crystal  symmetry  case  theory  remark  substitution energy [eV]
Ir2SbAsS2  P21  Te substituting for Sb, 1 in 4  PET-OMat-S (machine-learned potential)  -  0.50
Ti₂VN₃  #139  Fe-for-vanadium substitution (Fe_V), 1/5 substitution  DFT (r2SCAN)  -  1.23
Sn4S5Se3  P3m1  Al substituting for Sn (site 2 of 4), 1 in 12  PBE+D3(BJ)  -  -0.46
fluorite-type PtGa₂  #225  Co-for-Pt substitution (Co_Pt), 1/8 substitution  DFT-LDA  doubtful: it includes the strain energy of another functional's geometry  1.07
Mo₄S₅Se₃  #156  P-for-S substitution (P_S) (site 5 of 5), 1/15 substitution  MACE-MPA-0+D3(BJ) (machine-learned potential)  -  1.65
Pb₃S₂Te  #164  As-for-Te substitution (As_Te), 1/4 substitution  DFT (PBEsol)  doubtful: it includes the strain energy of another functional's geometry  1.23
BaSi6N8  Imm2  C substituting for N (site 3 of 3), 1 in 16  SevenNet-l3i5+D3(BJ) (machine-learned potential)  -  3.92
TaWS2Se2  P-6m2  Bi substituting for Se, 1 in 8  rev-vdW-DF2  -  2.28
TiSSe  -  P-for-S substitution (P_S) in a sheet, 1/12 substitution  DFT (PBE)  doubtful: it includes the strain energy of another functional's geometry  1.82
Al₃GaO₆  #8  Zn-for-Ga substitution (Zn_Ga), 1/4 substitution  DFT (r2SCAN)  doubtful: it includes the strain energy of another functional's geometry  3.38
BiSeI  #62  Te-for-I substitution (Te_I), 1/8 substitution  r2SCAN+D3(BJ)  -  1.80
Ti₈C₅  #166  N-for-C substitution (N_C) (site 2 of 3), 1/10 substitution  DFT (r2SCAN)  -  -2.08
α-Si₃N₄  -  C-for-N substitution (C_N) (site 1 of 4), 1/16 substitution  PBE+D3(BJ)  doubtful: it includes the strain energy of another functional's geometry  3.63
BaSrCa₂Sn₂  #31  Y-for-Ca substitution (Y_Ca) (site 2 of 2), 1/8 substitution  DFT (PBEsol)  -  0.39
FePt₂Co  #123  Ga-for-Fe substitution (Ga_Fe), 1/8 substitution  SevenNet-l3i5 (machine-learned potential)  -  -1.21
MgAl₂  #141  Zn-for-Al substitution (Zn_Al), +1.5% (001) epitaxial strain, dopant fraction 1/16  DFT (PBE)  doubtful: it includes the strain energy of another functional's geometry  -0.05
GaAl₃N₄  #6  Si-for-Al substitution (Si_Al) (site 1 of 3), 1/12 substitution  DFT (PBEsol)  -  2.64
Hf₅C₂N₃  #12  Se-for-N substitution (Se_N) (site 2 of 2), 1/9 substitution  DFT (PBE)  -  3.73
Pt₄S₃Se₅  #156  Nb-for-Pt substitution (Nb_Pt) (site 4 of 4), 1/12 substitution  PET-OMat-S (machine-learned potential)  doubtful: it includes the strain energy of another functional's geometry  -0.52
InAl₂P₂As  #156  Si-for-P substitution (Si_P) (next to 4 Al), 1/8 substitution  DFT (PBEsol)  -  2.04
fluorite-type SrCl₂  #225  Ca-for-Sr substitution (Ca_Sr), 1/16 substitution  PET-OMat-S (machine-learned potential)  -  0.49
TiMoN₂  #187  S-for-N substitution (S_N), 1/18 substitution  DFT-LDA  doubtful: it includes the strain energy of another functional's geometry  3.53
Si₄C₃Ge  #215  Ga-for-Si substitution (Ga_Si), 1/32 substitution  DFT (PBEsol)  doubtful: it includes the strain energy of another functional's geometry  0.86
LuIn₂GaO₆  #146  N-for-O substitution (N_O) (site 1 of 2), 1/24 substitution  DFT (r2SCAN)  doubtful: it includes the strain energy of another functional's geometry  4.86
YSc₂N₃  #12  O-for-N substitution (O_N) (site 3 of 4), 1/12 substitution  PBE+rVV10L  doubtful: it includes the strain energy of another functional's geometry  -3.22
Al₂PAs  #160  Zn-for-Al substitution (Zn_Al) (next to 3 As and 1 P), 1/16 substitution  DFT (r2SCAN)  doubtful: it includes the strain energy of another functional's geometry  1.43
PtInGa  #216  Pb-for-Ga substitution (Pb_Ga), 1/8 substitution  DFT (PBE)  -  0.74
TaWC  #156  Si-for-C substitution (Si_C), 1/9 substitution  DFT (PBEsol)  -  3.49
β-SbO₂  -  Te-for-Sb substitution (Te_Sb) (4-fold site), 1/12 substitution  rev-vdW-DF2  doubtful: it includes the strain energy of another functional's geometry  2.31
Si2CGe  P3m1  P substituting for C (site 3 of 4), 1 in 12  DFT (PBEsol)  doubtful: it includes the strain energy of another functional's geometry  -0.51
Sn₂GeSi₅  #160  P-for-Si substitution (P_Si) (next to 4 Si), 1/20 substitution  LAK  doubtful: it includes the strain energy of another functional's geometry  0.65
CoCuAl  F-43m  In substituting for Al, 1 in 8  SevenNet-l3i5 (machine-learned potential)  -  0.94